Calculated properties

We ran PBEsol on CuPt-ordered Ga2AsSb and found that its formation energy per atom is -0.2 eV per atom. We ran SevenNet-l3i5+D3(BJ) (machine-learned potential) on Sr3HfTiO7 (space group I4mm) (+1.2% biaxial strain in the (001) plane) and found that its strain energy per atom is 3.589 meV/atom and its mean biaxial stress (tension positive) is 3.359 GPa. When rock-salt SnS (space group Fm-3m) is calculated with LDA, the longitudinal acoustic velocity (polycrystalline average) is 4.599 km/s, the polycrystalline shear wave velocity is 2.596 km/s and the θ_D from the mean sound velocity is 301.1 K. When SnS (Pnma) is measured, the longitudinal speed of sound is 3715 m/s, or 3.715 km/s (ultrasonic pulse echo) and the transverse speed of sound is 1701 m/s, or 1.701 km/s (ultrasonic pulse echo). When SnS (orthorhombic layer, Pnma) is measured, the Debye temperature is 300 K (calorimetric, three-dimensional Debye fit over narrow temperature range). When hexagonal Ni7Si4 (space group P-6m2, no. 187) (-0.5% equibiaxial strain in (0001)) is calculated with MACE-MPA-0 (machine-learned potential), the volume per atom is 12 Å^3/atom. When monoclinic Cd2HgF6 (space group C2/c, no. 15) is calculated with GLLB-SC, the electron band mass is 0.49 m0. We ran rev-vdW-DF2 on PbZrO3 (space group P4mm) and found that its electron band mass is 0.33 m0. We ran rev-vdW-DF2 on orthorhombic Pb4SSe2Te (space group Pmm2, no. 25) (-3% equibiaxial strain in (001)) and found that its calculated lowest direct band-gap energy E_dir is 0.589 eV. We ran rev-vdW-DF2 on monoclinic Au4N3Br2Cl (space group C2, no. 5) (remark: doubtful) and found that its DOS within ~0.2 eV of E_F is 0.222 states/eV per atom. When MgZn2Se3 (space group Imm2) is calculated with MACE-MPA-0 (machine-learned potential), the formation energy per atom is -0.9 eV per atom. We ran LDA on hexagonal FeTaS2Te2 (space group P-6m2, no. 187) and found that its formation energy per atom is -0.3 eV per atom. When hexagonal MnHfSi (space group P6_3/mmc, no. 194) (lattice parameters set to BeHfSi values) is calculated with PBE, the DOS within ~0.2 eV of E_F is 0.894 states/eV per atom and the maximum site-projected spin moment is 0.000 μ_B. When orthorhombic AgSb2Au (space group Cmmm, no. 65) (1.5 GPa) is calculated with PBEsol, the calculated E_g is 0.0 eV. We ran PET-OMat-S (machine-learned potential) on orthorhombic HfTiFe2H2 (space group Amm2, no. 38) (+1.6% equibiaxial strain in (001)) and found that its volume per atom is 11 Å^3/atom. We ran PET-MAD-S 1.6 (machine-learned potential) on trigonal GaAlAs2 (space group P3m1, no. 156) and found that its lowest Γ-point phonon frequency excluding acoustic modes (imaginary reported as negative) is 70.36 cm-1. We ran PET-OMat-S (machine-learned potential) on monoclinic HfNbSe4 (space group C2/m, no. 12) (remark: doubtful: it includes the strain energy of another functional's geometry) and found that its formation energy per atom is -1.0 eV per atom. When MgY4ScRu2 (space group R-3m) is calculated with PET-OMat-S (machine-learned potential), the formation energy per atom is -0.1 eV per atom. We ran PBE+D3(BJ) on Mo4S5Se3 (space group Pm) and found that its formation energy per atom is -0.9 eV per atom. We ran PBEsol on Re3Bi2S3 (space group P-62m) and found that its volume per atom is 19 Å^3/atom. When tetragonal SnSi4Ge5 (space group I-4, no. 82) (+1% [001] uniaxial strain) is calculated with r2SCAN, the lattice parameter a is 8.906 Å, the c lattice constant is 5.712 Å, the crystallographic density D_x is 4.356 g/cm3, the mean nearest-neighbour distance is 2.426 Å, the shortest Si–neighbor distance in the first coordination shell is 2.402 Å and the distance from Si to its farthest first-shell neighbor is 2.425 Å. When tetragonal Cu2NF (space group P-4m2, no. 115) is calculated with PBE, the lowest Γ-point phonon frequency excluding acoustic modes (imaginary reported as negative) is 80.55 cm-1. When monoclinic LaB3O6 (space group C2, no. 5) is calculated with MACE-MPA-0 (machine-learned potential), the lowest Γ-point phonon frequency excluding acoustic modes (imaginary reported as negative) is 77.58 cm-1. We ran MACE-MPA-0 (machine-learned potential) on tetragonal La2Cu2Ag (space group P4/mbm, no. 127) and found that its bulk modulus K is 54 GPa. When wurtzite AlN (space group P63mc) (-0.75% biaxial strain in the (0001) plane) is calculated with PET-MAD-S 1.6 (machine-learned potential), the strain energy per atom is 1.587 meV/atom and the mean biaxial stress (tension positive) is -3.390 GPa. When rhombohedral CoNiGe4 (space group R-3m, no. 166) (+0.5% [0001] uniaxial strain) is calculated with LDA, the volume per atom is 14 Å^3/atom.